1. BuSH adsorbed on amorphous SiO2 with 4.1 F per nm², coverage 0.69 per nm², intact: r²SCAN+rVV10 (remark: not checked against measurements; one small patch, and a learned potential made the glass; the surface is metastable, as it has a lower form) E_ads (negative for stable adsorption) -0.66 eV